Simulation summary

the dissociation of adsorbed SiH3N(CH3)2 into adsorbed N(CH3)2 and SiH3 on Si-terminated NbSi2(10-12) with 5.2 preadsorbed I atoms per nm² (A = 1.53 nm²) was studied in harmonic transition-state theory on optB88-vdW//rev-vdW-DF2 (remark: the same calculation in rev-vdW-DF2 missed its lab check on clean surfaces' barriers; the layer rearranges into a higher form than its reference, and a lower one may exist; may be too fast, as any rise to the separated fragments isn't counted; further bonds break past the saddle), where its log₁₀ of the reaction probability per gas-surface collision at 300 °C, without blocking by the layer equals -13.9.

Cl substituting for N at the (11-21) twin boundary in WC-type TaN (one solute atom per 0.66 nm²) was studied in r2SCAN (remark: not checked against measurements), where its energy change on moving the solute from a substitutional site in bulk TaN to the most stable segregation site equals -1.51 eV.

Within rev-vdW-DF2, solid Ta(C2H6NO)(NMe2)4 (C2H6NO has SMILES CN(C)[O-]) (molecular crystal, space group Pca21, 8 formula units per primitive cell) (remark: this method missed its lab check on differences between like compounds; this functional's sublimation energies depend on the pseudopotentials) is found to have an electronic sublimation energy (no vibrational corrections) of 102.7 kJ/mol, a latent heat of sublimation at 298 K, estimated by subtracting 2RT from the static energy of 97.7 kJ/mol, an E_coh (relative to isolated molecules at the in-crystal geometry) of 104.9 kJ/mol and a ΔE_intra (crystal conformation → relaxed gas-phase conformation) of -2.2 kJ/mol.

Within HSE06-D3(BJ)//r2SCAN+rVV10, the reaction O-H* + O-Si(SiCl3)Cl2* → (O)2Si(SiCl3)Cl* + HCl (later ligand exchange; following O-H* + Si2Cl6 → O-Si(SiCl3)Cl2* + HCl; the grafted Si is bonded to two O and one OH of the surface; SiCl3 = trichlorosilyl) on hydroxylated monoclinic HfO2(001), with 7.6 bridging OH per nm² (simulation cell of area 1.06 nm²) is found to have a theoretical HOMO–LUMO gap of the thin slab before reaction (including surface states) of 4.78 eV, a position of the slab's highest filled level on the vacuum scale prior to the reaction step of -7.55 eV, a vacuum-aligned lowest empty level of the slab before the surface reaction of -2.78 eV, a theoretical thin-slab Eg including surface states after reaction and desorption of any gaseous byproduct of 5.56 eV, a highest occupied level of the slab relative to the vacuum level after the reaction and removal of any gaseous product of -7.85 eV and a slab LUMO energy relative to vacuum after the reaction step (any gaseous product removed) of -2.29 eV.

The Co_Si defect in Si2CN4 (silicon carbodiimide nitride) (Aea2) was studied in r2SCAN (remark: this charge state isn't settled), where its nearest-neighbour distance dNN of Co (neighbour: N), charge +2 equals 1.72 Å, its distance of the Co atom from the lattice site, charge +2 equals 0.08 Å, its nearest-neighbour distance dNN of Co (neighbour: N), charge +1 equals 1.73 Å and its distance of the Co atom from the lattice site, charge +1 equals 0.07 Å.

The Cu_i-Sn_Si complex in quartz (silicon(IV) oxide) (P3221) (most stable configuration of each charge state) was studied in DD-r2SCAN (remark: not checked against measurements), where its charge-state +2 relaxation volume, Fermi level pinned to the valence band edge equals 12.7 Å3 and its defect relaxation volume in charge state +2 at EF = E_CBM equals 54.1 Å3.

thermal ALD of MoSi2 on Mo/Si-terminated tetragonal MoSi2(110) from MoH2Cp2, then SiCl4, then H2 (doses: 10 Pa for 2 s then 100 Pa for 10 s then 100 Pa for 10 s, with 5 s purges) was studied in a mean-field microkinetic model on RPBE//rev-vdW-DF2 (worse than guessing on published processes) (remark: this model missed its lab check; the precursor already loosens a ligand as it lands; the model has no sink for the precursor's carbon, so any that stays limits growth; some by-products' volatility is assumed; no growth of MoSi2, with solid C favoured; that may be false, as this functional puts deposition too far uphill), where its net Mo GPC at 100 °C equals 0.00 atoms/nm², its net Si GPC at 100 °C equals -0.10 atoms/nm², its net Mo GPC at 200 °C equals 0.00 atoms/nm², its net Si GPC at 200 °C equals 0.00 atoms/nm², its net Mo GPC at 300 °C equals 0.00 atoms/nm² and its net Si GPC at 300 °C equals 0.00 atoms/nm².

Within r2SCAN+rVV10, a short-circuited CoSi2(001)/HfO2(001)/CoSi2(001) capacitor with a ferroelectric Pca2_1 film and Co-terminated electrodes (8 cation planes thick, fluorite-type CoSi2 strained to fit the film, abrupt single-domain model, polarization counted from cubic fluorite, polarized from bottom to top, with one O moved from the film's outermost layer into the electrode at the top interface, one per 52 Å², neutral cell, planes counted from the interface that the polarization points away from) (remark: not checked against measurements; the electrode is strained by up to 5.6%) is found to have an electronic density of states D(EF) in cation layer 1 of 0.055 per eV per cation, an electronic density of states D(EF) in cation layer 2 of 0.0039 per eV per cation, an electronic density of states D(EF) in cation layer 3 of 0.00033 per eV per cation, an electronic density of states D(EF) in cation layer 4 of 2.7e-05 per eV per cation, an electronic density of states D(EF) in cation layer 5 of 5.8e-05 per eV per cation and an electronic density of states D(EF) in cation layer 6 of 0.00072 per eV per cation.

A Cl atom (in ClF2; bonded to 2 F, and to O of the surface) of reacted ClF3 (split into ClF2 (on O and Zn) and F (on Zn)) on bare wurtzite ZnO(10-10) (coverage 0.75 per nm²) was studied in r2SCAN+rVV10 (remark: other products may be lower), where its shortest Cl–F bond length equals 1.79 Å, its largest bond length d(Cl–F) equals 1.95 Å, its d(Cl–O_surf) equals 1.56 Å and its z − z(top heavy atom of the adsorbate-free surface) equals 1.5 Å.

An Al atom (bonded to 4 O at 1.75 to 1.91 Å and 1 F at 1.81 Å; bonded to the added F; 3.0 Å into the amorphous Al2O3 from the electrode's outer plane) at F on O's site (1.8 Å into the amorphous Al2O3 from the electrode's outer plane) in a stack of W(110)/amorphous Al2O3/W(110) with an excess of 6.2 O atoms nm⁻² was studied in r2SCAN ΔSCF (remark: atoms' shifts narrowly missed their lab check; one small model of the interface; the stack has a lower, rebuilt form; includes a wider rearrangement of the stack; atoms move off their sites; the frozen core made Al's shifts 12% off in test molecules), where its Al 2p chemical shift relative to the same atom in the absence of the defect equals 0.04 eV.

A Ga atom (bonded to 5 O; to 4 O without the defect; 3.60 Å from the defect) at an O vacancy with one H 2.8 Å away (charge -1; as H on metal; the missing O was bonded to 3 In; the metals nearest to the vacant site are In at 1.6 Å, In at 1.8 Å, In at 2.3 Å, In at 3.2 Å and Ga at 3.6 Å) in amorphous oxide with a metal composition of In:Ga:Zn = 3:1:1 was studied in r2SCAN (remark: such values missed their lab check; a learned potential made the glass; it may ionize in a larger cell; metals trap two of the electrons, and in HSE06 such forms are almost never as stable as charge +1), where its ⁷¹Ga quadrupole coupling C_Q (eQV_zz/h) equals -8.1 MHz and its quadrupole asymmetry parameter η equals 0.66.

Within DD-PBE0 on HSE06 geometries, the Cr_Ge defect in tetragonal germanium(IV) oxide (charge -1, spin 3/2, about D2h symmetry, nucleus: Cr with 6 O at 1.94 to 1.97 Å, part of the defect and with the most spin) is found to have a Voronoi spin population of the atom of 2.811 electrons.

Within r2SCAN, an O atom (bonded to 3 Ga; 3.97 Å from the defect) at interstitial H (charge -1; as a hydroxyl; nearest metals Ga at 2.5 Å, Ga at 2.5 Å, Ga at 2.6 Å, Ga at 2.6 Å and Ga at 3.0 Å) in amorphous In-Ga mixed oxide with a molar In-to-Ga ratio of 1:5 (remark: such values missed their lab check; a learned potential made the glass; metals trap two of the electrons, and in HSE06 such forms are almost never as stable as charge +1) is found to have a ¹⁷O quadrupolar coupling constant C_Q of 6.70 MHz and a quadrupole asymmetry parameter η of 0.43.

Within HSE06, the V_O-Li_Mg complex in periclase (magnesium monoxide) (charge 0, spin 1/2, about C4v symmetry, nucleus: O with 6 Mg at 2.09 to 2.11 Å, 6.33 Å from the atom with the most spin, mean of 4 alike) is found to have a ¹⁷O principal hyperfine coupling constant (smallest in magnitude) of -1.06 MHz, a ¹⁷O HFC principal value Aii (second largest in magnitude) of -1.08 MHz, a largest-magnitude principal value of the ¹⁷O hyperfine tensor of -1.44 MHz and a core-polarization contribution to the ¹⁷O isotropic hyperfine coupling constant of 0.03 MHz.

Within DLPNO-CCSD(T)/CBS//B3LYP-D4 plus ωB97M-V/SMD solvation, the aqueous cleavage of the Si-N bond of Si(OH)F2-NHSiH3 (a cluster model of silicon nitride) by HF with HCl (3 further explicit waters, etchant at 1 mol/L, its parts already together, associative path) (remark: this method missed its lab check) is found to have a Gibbs free energy of the reactant complex relative to the separated reactants at 25 °C of 20.2 kJ/mol, a Gibbs free energy difference ΔG at 25 °C of transition state 1 (Si-F formation accompanied by H transfer) with respect to the sum of the isolated reactants of 40.3 kJ/mol, a free energy of the adduct intermediate relative to the isolated reactants at 25 °C of -26.3 kJ/mol and a Gibbs free energy of the product complex relative to the separated reactants at 25 °C of -56.1 kJ/mol.

Within r2SCAN, NbAl3 (niobium trialuminide) (I4/mmm) (D0₂₂, ideal shear in the (010)[100] system, relaxed (other stresses zero)) is found to have a length of the most stretched Al–Al bond at 31.5% shear strain of 3.298 Å.